First-principles data

## amorphous InGaZnO4 of low density (5.53 g/cm³), O atom (neighbours Ga at 1.94 Å (which has 5 O), In at 2.08 Å (4 O), In at 2.19 Å (6 O); 3.5 Å from the defect) at an O vacancy (charge 0; the missing O was bonded to 2 In and 2 Ga; nearest metals Ga at 1.7 Å, In at 1.8 Å, In at 2.4 Å, Ga at 2.5 Å and In at 3.3 Å), 1 eV broadening, energy scale calibrated to ZnO's measured peak
r2SCAN with half a core hole results
remark: such values missed their lab check; a learned potential made the glass
O K-edge XANES onset energy at σ = 0.25 Mb: 531.21 eV
O K-edge XAS intensity-weighted average energy (IWAE, 528–548 eV): 538.51 eV
O K-edge XANES peak energy (peak 1 of 3): 534.5 eV
energy position of oxygen K-edge XANES peak 2 of 3: 539.0 eV
energy of the 3rd of 3 peaks in the O K-edge XAS spectrum: 545.9 eV